Compound & Space group & System & Theory & Remark & Result \\
\hline
Si(100)-(2×1):H with one H per dimer atom & - & reaction Si-H* + SiH3(NSi2H6) → Si-SiH3* + disilazane, cell footprint 1.18 nm² & HSE06-D3(BJ)//r2SCAN+rVV10 & not checked against measurements & reaction energy (from the separated reactants to the adsorbed products) -0.34 eV; reaction energy (from the separated reactants to the separated products) 0.06 eV; desorption energy of the gaseous product 0.40 eV \\
gaseous Mn(MeCp)(CO) & - & name: carbonyl(methylcyclopentadienyl)manganese & binary-encounter-Bethe (BEB) theory on Hartree-Fock orbitals with an ωB97M-V threshold & not checked against measurements; Hartree-Fock's electronic state may differ from DFT's & total electron-impact ionization cross section at 50 eV 17.3 Å²; total electron-impact ionization cross section at 70 eV 18.6 Å²; total electron-impact ionization cross section at 100 eV 18.4 Å²; total electron-impact ionization cross section at 200 eV 15.1 Å²; total electron-impact ionization cross section at 500 eV 9.16 Å²; total electron-impact ionization cross section at 1000 eV 5.64 Å² \\
amorphous Si$_{3}$N$_{4}$ with 4.3×10¹⁴ cm⁻² NH$_{2}$ and 4.3×10¹⁴ cm⁻² NH & - & tetrakis(dimethylamido)hafnium adsorbed on a full inhibitor layer of methanesulfonic acid (bound by MeSO3H + NH2* → CH3SO3* + NH3; 3.4 per nm²), cell footprint 1.16 nm² & r2SCAN+rVV10 & one patch of a glass that a learned potential made; the slab has a lower form & shortest distance from the molecule's Hf to an inhibitor's O 2.43 Å; height of the precursor's Hf above the undisturbed layer's top heavy atom 2.4 Å; net Bader charge of the adsorbed molecule 0.03 e \\
TaCl$_{4}$ adsorbed on the (10-12) facet of TaSi$_{2}$ with Si as the terminating layer & - & - & r2SCAN+rVV10//rev-vdW-DF2 & the same calculation in rev-vdW-DF2 missed its lab check on binding energies; some starts fell apart, so it may be short-lived & harmonic free energy of adsorption at 10 Pa (200 °C) -1.05 eV; harmonic free energy of adsorption at 10 Pa (300 °C) -0.76 eV; harmonic free energy of adsorption at 10 Pa (400 °C) -0.47 eV \\
amorphous InGaZnO$_{4}$ & - & O atom (bonded to 1 In and 2 Ga; 2.30 Å from the defect) at interstitial H (charge +1; as a hydroxyl; nearest metals Ga at 2.4 Å, Zn at 2.5 Å, Zn at 2.7 Å, Zn at 2.8 Å and Ga at 2.9 Å) & r2SCAN & not checked against measurements; a learned potential made the glass; includes a lasting rearrangement of the glass; without the cell's charged background, about 0.2 eV higher per unit of positive charge; with the core hole its sign may differ & initial-state O 1s binding-energy shift (relative to its element's mean in the defect-free film) 0.13 eV; initial-state O 1s binding-energy shift (relative to the same atom without the defect) 0.00 eV \\
Ga DB (As_2O back-bonded) near Al$_{2}$O$_{3}$/GaAs(001) with Ga termination & - & in GaAs, 0.5 Å from the lower cation-terminated GaAs(001)/Al$_{2}$O$_{3}$ interface (no. 2) & HISS & one site in one model; the same calculation in HSE06 failed its lab check on Si and SiC & effective correlation energy U (charge 0) 0.30 eV \\
interstitial C at the Σ11 (113)[1-10] symmetric tilt grain boundary in fluorite CoSi2 & - & 1.07 at/nm² of solute & RPBE & not checked against measurements & segregation energy from the same sort of site in bulk CoSi2 (negative if bound) (most stable site) -1.18 eV \\
Rh_6 cluster on the clean ZrN(100) surface & - & non-reacted adsorption configuration & r2SCAN+rVV10 & this method missed its lab check & energy of the heaped or upright form less the flat-lying form -0.55 eV \\
amorphous Al2O3 between Mo(110) electrodes & - & O atom (bonded to 1 Al at 1.81 Å and 3 Mo at 2.09 to 2.15 Å; 1.3 Å outside the electrode's outer plane) in a stack & PBEsol ΔSCF on r2SCAN geometries & atoms' shifts narrowly missed their lab check; one small model of the interface; the stack has a lower, rebuilt form; the oxide's binding energies are probably too high & core-level O 1s binding energy (from the Fermi level, calibrated to one measured line) 531.37 eV \\
face-centered cubic rhodium & - & V$_{\mathrm{Rh}}$-mediated Au$_{\mathrm{Rh}}$ diffusion, path: the lowest for long-range travel & r2SCAN & the same calculation in PBEsol missed its lab check & migration volume (positive if pressure raises the barrier) 3.0 Å³; slope of the migration barrier with tensile biaxial strain in the (111) plane (minimum over orientations) -96 meV/%; slope of the migration barrier with tensile biaxial strain in the (111) plane (maximum over orientations) -56 meV/%; slope of the migration barrier with tensile strain under uniaxial stress along [100] (minimum over orientations) -132 meV/%; slope of the migration barrier with tensile strain under uniaxial stress along [100] (maximum over orientations) 42 meV/% \\
(2×2)-O/Ru(0001) (0.25 ML, hcp hollow) & - & surface Ru atom (bonded to H, O and 9 Ru, and to B of the adsorbate; 1.0 Å below the adsorbate-free surface's top heavy atom) beside intact adsorbed BH3, θ = 0.99 nm⁻² & PBEsol ΔSCF on r2SCAN+rVV10 geometries & its lab check passed, but had no case like this; at best metastable, as a reacted form is lower & core-level Ru 3d5/2 binding energy (from the Fermi level, calibrated to one measured line) 280.22 eV; core-level Ru 3d5/2 binding-energy shift (relative to the substrate's own line) 0.23 eV \\
bixbyite In2O3 & Ia-3 & Mn on In's site, charge +1, spin 3/2, on the In site with 6 O at a mean 2.18 Å, about S6 symmetry, nucleus: Mn with 6 O at 1.96 Å, part of the defect and with the most spin & PBEsol on HSE06 geometries & transition-metal guests' couplings missed their lab check; the orbital term is left out, and may be large & isotropic ⁵⁵Mn hyperfine coupling a -115 MHz; axial ⁵⁵Mn hyperfine coupling b (A∥ = a + 2b) 6.59 MHz \\
a-In–Ga–Zn–O with cation ratio In:Ga:Zn = 5:1:3 & - & In atom (neighbours O at 2.11, 2.20, 2.22, 2.25 and 2.32 Å; H at 1.89 Å; nearest metal In at 3.12 Å; 1.89 Å from the defect) at an O vacancy holding two H (charge +2; as one H on metal and a hydroxyl; the missing O was bonded to 3 In and 1 Zn; nearest metals In at 2.0 Å, In at 2.5 Å, In at 2.6 Å, Zn at 2.6 Å and In at 3.6 Å) & HSE06 on r2SCAN geometries & such values missed their lab check, which had only other elements; a learned potential made the glass & quadrupole coupling C_Q of ¹¹⁵In -200 MHz; field-gradient asymmetry η 0.52 \\
amorphous In-Ga-Zn oxide (In:Ga:Zn = 5:1:6) & - & O atom (bonded to 1 In and 2 Zn; 1.61 Å from the defect) at an O vacancy holding two H (charge +2; as one H on metal and a hydroxyl; the missing O was bonded to 2 In and 1 Ga; nearest metals Ga at 1.7 Å, In at 2.1 Å, Zn at 3.2 Å, In at 3.3 Å and Zn at 3.4 Å) & r2SCAN & such values missed their lab check; a learned potential made the glass & quadrupole coupling C_Q of ¹⁷O 3.21 MHz; field-gradient asymmetry η 0.69 \\
gas-phase reaction CF3C(O)CCOH → CF3C(O)CCO + H & - & - & a collision-limit estimate on CCSD(T)//PBE0-D3(BJ) with Lindemann falloff & not checked against measurements & log10 of an upper bound on the rate constant in s⁻¹ (300 °C, in 100 Pa of N2) -10.5 \\
Si0.5Ge0.5(100)-(2×1), with one H on each dimer atom & - & etch step (*GeH)(*Si)2Si(OH) + H2O(g) → (*Si)2Si(OH)2 + *GeH2 (H2O breaking the Si-Ge dimer bond), at the Si that starts bonded to O at 1.66, Si at 2.35, Si at 2.36 and Ge at 2.47 Å, whose 2.47 Å bond breaks, 1.22 nm² cell & RPBE//r2SCAN+rVV10 & r2SCAN+rVV10 missed its lab check on barriers; one random arrangement of the alloy & activation barrier (from the adsorbed state) 1.37 eV; transition-state energy (relative to the separated reactants) 1.22 eV; reverse barrier 1.57 eV \\
amorphous In-Ga mixed oxide with a molar In-to-Ga ratio of 1:2 & - & O atom (bonded to 3 Ga at 1.84 to 1.96 Å) (the higher in coupling of 2 such), defect-free, melt-quenched sample 2 & r2SCAN with semicore states & such values missed their lab check; a learned potential made the glass & quadrupole coupling C_Q of ¹⁷O 6.43 MHz \\
monoclinic hafnium oxide & #14 & migration of the Ar interstitial, path: the lowest for long-range travel within one plane, charge 0 & PBEsol & not checked against measurements & migration barrier 2.43 eV; migration volume (positive if pressure raises the barrier) 8.7 Å³; slope of the migration barrier with tensile biaxial strain in the (001) plane -249 meV/%; slope of the migration barrier with tensile strain under uniaxial stress along [100] -69 meV/% \\
gas-phase reaction Co(iPr-amd)2 + NH3 → Co(NH2)(iPr-amd) + HiPr-amd & - & iPr-amd: N,N'-diisopropylacetamidinato & PBE0-D3(BJ) & not checked against measurements & reaction enthalpy at 298 K 96.8 kJ/mol; reaction entropy at 298 K and 1 bar 56 J/(mol K) \\
P substituting for Ni at the coincidence interface of NiAl(110) with Ru(0001) & - & most stable site, one solute atom per 0.93 nm², matched at 8:15 surface cells, rotated by 30°, Ru strained by -0.2% and -2.2% & r2SCAN & an idealized interface, with no sites tried inside the Ru & shortest P-Ni distance from the solute 2.23 Å; shortest P-Ru distance from the solute 2.25 Å; shortest P-Al distance from the solute 2.55 Å; Bader charge of the P solute -1.00 e; Voronoi volume of the P solute 12.5 Å³ \\
clean Mo(110) & - & H2O adsorbed on a full inhibitor layer of 3-hexyne (bound by hexyne → C6H9* + ½ H2; 3.3 per nm²), cell footprint 1.54 nm² & optB88-vdW//r2SCAN+rVV10 & r2SCAN+rVV10 missed its lab check on layers' densities and losses & molecular adsorption energy (negative if bound) -0.41 eV \\
the reaction Al(C2H5)(Cp)* → Al(Cp)* + C2H5* on Al/Ir-terminated IrAl(110) & - & - & harmonic transition-state theory on RPBE//rev-vdW-DF2 & no saddle, as the path falls straight to the products & log10 of the forward rate constant in s⁻¹ (200 °C) 3.5; log10 of the forward rate constant in s⁻¹ (300 °C) 5.3; log10 of the forward rate constant in s⁻¹ (400 °C) 6.6; log10 of the backward rate constant in s⁻¹ (300 °C, per site at unit coverages) 2.8 \\
wurtzite Al0.75Sc0.25N with Hf on 6.25% of the cation sites and compensating vacancies on 2.08% of the cation sites & - & (0001) film at -3% biaxial strain, one quasi-random Al32Sc12Hf3N48 cell & r2SCAN+rVV10 & not checked against measurements & static permittivity perpendicular to c (at fixed strain) 9.27; static permittivity along c (at fixed strain) 13.02 \\
RuO4 adsorbed on Al-terminated RuAl(100) precovered with 22.3 Ru per nm² & - & 1.07 nm² cell & RPBE//rev-vdW-DF2 & the same calculation in rev-vdW-DF2 missed its lab check on clean surfaces; the program warned about an electronic state; it may split as it lands; the layer is metastable & adsorption energy (negative if bound) -6.67 eV \\
GaN & P63mc & slip by 1/3[-12-10] on (10-10), between atomic planes 0.92 Å apart, between its closer planes & r2SCAN & - & slip vector length 3.184 Å \\
gaseous HfEt(NMe2)2⁻ & - & singlet, anion of: bis(dimethylamido)(ethyl)hafnium & ωB97X-D3(BJ) & more diffuse functions might bind the anion more & zero-point energy 6.096 eV \\
4H-silicon carbide & - & O–N defect pair (O$_{\mathrm{i}}$–N$_{\mathrm{C}}$), 4H polytype, +1 charge state, C site with 4 Si neighbors at 1.88–1.90 Å & r2SCAN & - & Bader charge of Si (one atom 1.3 Å from the defect's centre) 2.88 e; Bader charge of Si (one atom 1.8 Å from the defect's centre) 2.74 e; Bader charge of C (one atom 2.5 Å from the defect's centre) -1.49 e; Bader charge of Si (mean over 2 atoms 2.6 Å from the defect's centre) 2.80 e; Bader charge of C (mean over 2 atoms 2.7 Å from the defect's centre) -2.75 e; Bader charge of C (mean over 2 atoms 2.8 Å from the defect's centre) -2.70 e \\
dissociation of SnF(OH)⁻ into Sn(OH)⁻ and F in the gas phase & - & - & ωB97M-V//ωB97X-D3(BJ) & not checked against measurements & dissociation energy at 0 K 5.28 eV \\
zinc-blende indium phosphide & #216 & interstitial As (As$_{\mathrm{i}}$) & G0W0 from r2SCAN + r2SCAN+rVV10 relaxation energies & a lower state may be missing; a charge may not be stable; the guest may have taken a host atom's site; not converged with the cell's size; not checked against measurements & transition level above valence band (+2/+1) 0.24 eV \\
wurtzite aluminum nitride & - & Si–Ge defect pair (Si$_{\mathrm{Al}}$–Ge$_{\mathrm{Al}}$), charge state 0, Cs symmetry & HSE06 at r2SCAN's lattice & - & mean distance from Si to 2 N neighbours (for the defect's Si) 1.736 Å \\
an isolated pair of neutral Zn and Pd atoms & - & lowest electronic state found, positive if the Pd end is positive & scalar-relativistic r2SCAN & - & dipole moment (0.3 Å apart) -0.68 D; dipole moment (0.35 Å apart) -0.37 D; dipole moment (0.4 Å apart) 0.30 D; dipole moment (0.45 Å apart) 1.76 D; dipole moment (0.5 Å apart) -1.26 D; dipole moment (0.6 Å apart) -0.29 D \\
[SiF$_{4}$(OH)$_{2}$]²⁻ in aqueous solution & - & octahedrally coordinated, singlet spin state & ωB97M-V/SMD//B3LYP-D4 with no outer waters & - & intrinsic atomic orbital charge on Si 1.94 e; mean intrinsic atomic orbital charge per F ligand -0.68 e; mean intrinsic atomic orbital charge per hydroxide ligand -0.62 e; intrinsic atomic orbital charge on the most positive H 0.375 e \\